{"compound": "Pd3Lu4", "space_group": "I4/mmm", "method": "DFT-r2SCAN", "formation energy from the elements [eV/atom]": -0.78}
{"compound": "CuNi15Th16N32", "space_group": "I4/m", "system": "neutral N vacancy, N-rich", "method": "DFT-r2SCAN", "ΔEf [eV]": 0.38}
{"compound": "Al4In4SbAs7", "space_group": "P2", "method": "r2SCAN+rVV10", "formation energy from the elements [eV/atom]": -0.44}
{"compound": "CdSiAs2", "space_group": "P-4m2", "experiment": "CdSiAs2 (chalcopyrite, I-42d): band gap 1.55 eV (at Γ)", "method": "DFT-HSE06", "theoretical E_gap [eV]": 0.31}
{"compound": "MgLi3Cs4AsTe3", "space_group": "C2/m", "method": "HSE06+D3", "formation energy from the elements [eV/atom]": -1.13}
{"compound": "WTa6La8SiO32", "space_group": "P1", "method": "r2SCANh", "formation energy from the elements [eV/atom]": -3.43}
{"compound": "AuIn7Ga8Al16O48", "space_group": "P2", "method": "DFT-HSE06", "formation energy from the elements [eV/atom]": -2.31}
{"compound": "(100) LiSc5Hf2As8O32 surface", "space_group": "I-42m", "method": "DFT-r2SCAN", "surface energy [J/m^2]": 1.01}
{"compound": "W2NiPt3", "space_group": "Pmma", "method": "DFT-r2SCAN", "formation energy from the elements [eV/atom]": -0.28}
{"compound": "alpha-cristobalite SiO2", "method": "DFT-r2SCAN", "magnetic moment [μB per atom]": 0.00}
{"compound": "UY2N3", "space_group": "Immm", "method": "DFT-r2SCAN", "B0 [GPa]": 170}
{"compound": "MoPt2-type Pt2V", "method": "DFT-r2SCAN", "magnetic moment [μB per atom]": 0.00}
{"compound": "Zn4CdS5", "space_group": "I-4", "method": "an optimally tuned hybrid (PBE-based, with a spin-orbit correction)", "theoretical difference between the minimum direct gap and the fundamental gap with the optimally tuned hybrid functional [eV]": 0.00}
{"compound": "(001) Sn3Cu2Mn2 surface", "space_group": "Pnma", "method": "RPBE", "remark": "on (001), next to Mn", "ETS for H2 dissociation in RPBE [eV]": 0.10}
{"compound": "(001) Tl2Hf4C3 surface", "space_group": "C2/m", "method": "DFT-r2SCAN", "remark": "on (001), next to Tl", "Ea(H2(g) dissociative adsorption, r2SCAN) [eV]": 1.16, "energy of the H2 dissociation transition state with the r2SCAN functional [eV]": 1.16, "r²SCAN co-adsorption energy of adjacent H2 fragments [eV]": 0.49}
{"compound": "Al3Nb12C8", "space_group": "P6_3/mcm", "method": "DFT-r2SCAN", "magnetic moment [μB per atom]": 0.00}
{"compound": "TaV4W17PbAs", "space_group": "I4mm", "method": "DFT-r2SCAN", "calculated density [g/cm³]": 16.07, "E_compound − E_competing phases [meV atom⁻¹]": 85, "cohesive energy per atom [eV/atom]": 7.03, "N(EF) [per eV per atom]": 0.47}
{"compound": "ZrScLaSrO6", "space_group": "Pc", "method": "DFT-r2SCAN", "cell volume per atom [A^3/atom]": 13.6}
{"compound": "Ni12Au7Ga4", "space_group": "C2/m", "method": "DFT-r2SCAN", "remark": "the magnetic order is undecided", "magnetic moment [μB per atom]": 0.17}
{"compound": "Al2Ni8Si", "space_group": "Cmmm", "method": "DFT-r2SCAN", "remark": "the magnetic order is undecided", "largest site-resolved magnetic moment [μB]": 0.37, "μ_0M_s [T]": 0.13, "abs((N_↑ − N_↓)/(N_↑ + N_↓)) at EF [%]": 58, "energy by which FM order is favored over the best competing order [meV per magnetic atom]": 0.0}
{"compound": "(021) WV surface", "space_group": "Cmmm", "method": "DFT-r2SCAN", "WF [eV]": 3.75}
{"compound": "(31-4) Al2MnO5 surface", "space_group": "C2/c", "method": "DFT-r2SCAN", "surface energy [J/m^2]": 1.55}
{"compound": "Th3Ba2Na3F18", "space_group": "Im-3m", "method": "DFT-r2SCAN", "cell volume per atom [A^3/atom]": 15.2}
{"compound": "ZnAs2O4", "space_group": "P4_2/mbc", "method": "DFT-r2SCAN", "Wulff-averaged surface energy [J/m^2]": 0.32, "area fraction of the dominant facet family in the Wulff shape [%]": 48, "flatness of the equilibrium crystal shape": 1, "elongation of the Wulff shape": 1.7, "ECS sphericity": 0.87, "formation energy at a particle size of 5 nm [eV/atom]": -1.344}